Simulation summary

DFT-r2SCAN predicts that a sheet of WS2 (+1% biaxial strain in its plane) has a lowest optical phonon at the zone centre (negative if imaginary) of 290.4 cm⁻¹.
DFT-PBE gives FeSi-type CoSi a lowest optical phonon at the zone centre (negative if imaginary) of 187.9 cm⁻¹.